Crystal	System	Theory	Remark	Result
a-InZnO (In:Zn = 1:5)	Zn atom (bonded to 4 O at 1.96 to 2.20 Å), quenched structure 3, no defects	HSE06 on r²SCAN geometries	such values missed their lab check; a learned potential made the glass	⁶⁷Zn NMR quadrupolar coupling parameter C_Q 30.7 MHz
a-InZnO (In:Zn = 1:2)	Zn atom (bonded to 3 O; to 4 O without the defect; 1.64 Å from the defect) at an O vacancy (charge 0; the missing O was bonded to 1 In and 2 Zn; nearest metals Zn at 1.6 Å, Zn at 1.6 Å, In at 1.9 Å, Zn at 3.3 Å and Zn at 3.4 Å)	LAK on r²SCAN geometries	such values missed their lab check; a learned potential made the glass	⁶⁷Zn NMR quadrupolar coupling parameter C_Q 19.6 MHz
amorphous In-Ga-Zn oxide (In:Ga:Zn = 1:3:6)	Zn atom (bonded to 3 O; to 4 O without the defect; 1.81 Å from the defect) at an O vacancy with one H 2.9 Å away (charge -1; as H on metal; the missing O was bonded to 1 Ga and 2 Zn; the metals nearest to the vacant site are Ga at 1.5 Å, Zn at 1.7 Å, Zn at 1.8 Å, Zn at 2.7 Å and Ga at 3.3 Å)	r2SCAN meta-GGA	such values missed their lab check; a learned potential made the glass; metals trap two of the electrons, and in HSE06 such forms are almost never as stable as charge +1	⁶⁷Zn NMR quadrupolar coupling parameter C_Q -33.8 MHz; electric-field-gradient (EFG) asymmetry η 0.77
amorphous In-Ga-Zn oxide (In:Ga:Zn = 3:2:1)	Zn atom (bonded to 5 O; 3.73 Å from the defect) at an O vacancy (charge 0; the missing O was bonded to 2 In, 1 Ga and 1 Zn; nearest metals Ga at 1.5 Å, In at 2.1 Å, In at 2.6 Å, Zn at 2.9 Å and Zn at 3.0 Å)	LAK on r²SCAN geometries	such values missed their lab check; a learned potential made the glass	⁶⁷Zn NMR quadrupolar coupling parameter C_Q 10.9 MHz
a-GaZnO (Ga:Zn = 2:1)	Zn atom (bonded to 4 O; 2.93 Å from the defect) at an O vacancy (charge +2; the missing O was bonded to 3 Ga; nearest metals Ga at 2.1 Å, Ga at 2.1 Å, Ga at 2.6 Å, Ga at 2.8 Å and Zn at 2.9 Å)	HSE06 on r²SCAN geometries	such values missed their lab check; a learned potential made the glass	⁶⁷Zn NMR quadrupolar coupling parameter C_Q 25.2 MHz
amorphous InGaZnO_x (In/Ga/Zn molar ratio 5/1/6)	Zn atom (bonded to 4 O; to 5 O without the defect; 2.58 Å from the defect) at interstitial H (charge -1; as a hydroxyl; nearest metals Ga at 2.4 Å, In at 2.5 Å, Ga at 2.5 Å, Zn at 2.6 Å and Zn at 2.6 Å)	HSE06 on r²SCAN geometries	such values missed their lab check; a learned potential made the glass; it may ionize in a larger cell; metals trap two of the electrons, and in HSE06 such forms are almost never as stable as charge +1; includes a lasting rearrangement of the glass	⁶⁷Zn NMR quadrupolar coupling parameter C_Q 14.2 MHz
a-GaZnO (Ga:Zn = 1:2)	Zn atom (bonded to 4 O; 3.70 Å from the defect) at an O vacancy holding two H (charge +2; as one H on metal and a hydroxyl; the missing O was bonded to 1 Ga and 3 Zn; nearest metals Ga at 1.7 Å, Zn at 2.3 Å, Zn at 2.8 Å, Zn at 3.0 Å and Zn at 3.4 Å)	LAK on r²SCAN geometries	such values missed their lab check; a learned potential made the glass	⁶⁷Zn NMR quadrupolar coupling parameter C_Q -11.7 MHz
a-GaZnO (Ga:Zn = 1:5)	Zn atom (bonded to 4 O at 1.90 to 2.09 Å) (the higher in coupling of 2 such), quenched structure 5, no defects	HSE06 on r²SCAN geometries	such values missed their lab check; a learned potential made the glass	⁶⁷Zn NMR quadrupolar coupling parameter C_Q -19.0 MHz
amorphous InGaZnO_x (In/Ga/Zn molar ratio 1/1/4)	Zn atom (bonded to 4 O; to 5 O without the defect; 2.42 Å from the defect) at an O vacancy holding two H (charge +2; as one H on metal and a hydroxyl; the missing O was bonded to 1 In, 1 Ga and 2 Zn; nearest metals Ga at 1.9 Å, Zn at 2.0 Å, In at 2.6 Å, Ga at 3.3 Å and Zn at 3.5 Å)	r2SCAN meta-GGA	such values missed their lab check; a learned potential made the glass; the structure isn't a minimum in HSE06	⁶⁷Zn NMR quadrupolar coupling parameter C_Q -17.1 MHz; electric-field-gradient (EFG) asymmetry η 0.77
a-InGaZnO4 at a low density of 5.24 g/cm³	Zn atom (bonded to 4 O; 2.52 Å from the defect) at interstitial H (charge +1; as a hydroxyl; nearest metals Zn at 2.5 Å, In at 2.7 Å, Zn at 3.0 Å, Zn at 3.1 Å and Ga at 3.4 Å)	r2SCAN meta-GGA	such values missed their lab check; a learned potential made the glass; includes a lasting rearrangement of the glass	⁶⁷Zn NMR quadrupolar coupling parameter C_Q 19.2 MHz; electric-field-gradient (EFG) asymmetry η 0.82
amorphous InGaZnO_x (In/Ga/Zn molar ratio 2/1/3)	Zn atom (bonded to 4 O; 3.24 Å from the defect) at an O vacancy holding one H (charge -1; as H on metal; the missing O was bonded to 1 In, 1 Ga and 1 Zn; nearest metals Zn at 1.7 Å, Ga at 1.7 Å, In at 2.3 Å, In at 2.8 Å and Zn at 3.2 Å)	HSE06 on r²SCAN geometries	such values missed their lab check; a learned potential made the glass; it may ionize in a larger cell; metals trap two of the electrons, and in HSE06 such forms are almost never as stable as charge +1	⁶⁷Zn NMR quadrupolar coupling parameter C_Q 23.5 MHz
a-GaZnO (Ga:Zn = 1:1)	Zn atom (bonded to 3 O and 1 H; to 4 O without the defect; 1.67 Å from the defect) at an O vacancy holding one H (charge +1; as H on metal; the missing O was bonded to 2 Ga and 1 Zn; nearest metals Ga at 1.5 Å, Ga at 2.1 Å, Zn at 2.3 Å, Ga at 3.3 Å and Ga at 3.4 Å)	HSE06 on r²SCAN geometries	such values missed their lab check; a learned potential made the glass	⁶⁷Zn NMR quadrupolar coupling parameter C_Q -24.6 MHz
a-InZnO (In:Zn = 2:1)	Zn atom (bonded to 5 O; 3.63 Å from the defect) at an O vacancy (charge +2; the missing O was bonded to 4 In; nearest metals In at 2.4 Å, In at 2.4 Å, In at 2.7 Å, In at 2.9 Å and Zn at 3.6 Å)	HSE06 on r²SCAN geometries	such values missed their lab check; a learned potential made the glass	⁶⁷Zn NMR quadrupolar coupling parameter C_Q 29.2 MHz
amorphous InGaZnO_x (In/Ga/Zn molar ratio 1/3/2)	Zn atom (bonded to 4 O; 2.63 Å from the defect) at an O vacancy holding two H (charge 0; as two H on metals; the missing O was bonded to 1 Ga and 3 Zn; nearest metals Zn at 1.7 Å, Zn at 2.0 Å, Ga at 2.3 Å, Zn at 2.9 Å and Ga at 3.2 Å)	r2SCAN meta-GGA	such values missed their lab check; a learned potential made the glass	⁶⁷Zn NMR quadrupolar coupling parameter C_Q 23.5 MHz; electric-field-gradient (EFG) asymmetry η 0.54
amorphous In-Ga-Zn oxide (In:Ga:Zn = 1:4:1)	Zn atom (bonded to 4 O at 1.89 to 2.22 Å), defect-free, quenched sample 5	HSE06 on r²SCAN geometries	such values missed their lab check; a learned potential made the glass	⁶⁷Zn NMR quadrupolar coupling parameter C_Q 42.4 MHz
amorphous InGaZnO_x (In/Ga/Zn molar ratio 5/1/3)	Zn atom (bonded to 4 O; 2.59 Å from the defect) at interstitial H (charge +1; as a hydroxyl; nearest metals Zn at 2.4 Å, Ga at 2.4 Å, In at 2.4 Å, In at 2.5 Å and Zn at 2.6 Å)	r2SCAN meta-GGA	such values missed their lab check; a learned potential made the glass	⁶⁷Zn NMR quadrupolar coupling parameter C_Q -18.6 MHz; electric-field-gradient (EFG) asymmetry η 0.11
amorphous In-Zn oxide (In:Zn = 1:3)	Zn atom (bonded to 4 O; 2.83 Å from the defect) at an O vacancy (charge 0; the missing O was bonded to 2 In and 1 Zn; nearest metals In at 2.0 Å, In at 2.1 Å, Zn at 2.6 Å, Zn at 2.8 Å and Zn at 3.4 Å)	HSE06 on r²SCAN geometries	such values missed their lab check; a learned potential made the glass; it may ionize in a larger cell	⁶⁷Zn NMR quadrupolar coupling parameter C_Q 44.6 MHz
amorphous In-Zn oxide (In:Zn = 1:1)	Zn atom (neighbours O at 2.08, 2.09, 2.10 and 2.20 Å; H at 1.70 Å; nearest metal Zn at 2.82 Å; 1.7 Å from the defect) at interstitial H (charge -1; as H on metal; nearest metals Zn at 1.7 Å, Zn at 1.8 Å, Zn at 2.8 Å, Zn at 3.1 Å and In at 3.5 Å)	r2SCAN meta-GGA	such values missed their lab check; a learned potential made the glass; usually not the lowest form at this charge	⁶⁷Zn NMR quadrupolar coupling parameter C_Q 9.1 MHz; electric-field-gradient (EFG) asymmetry η 0.46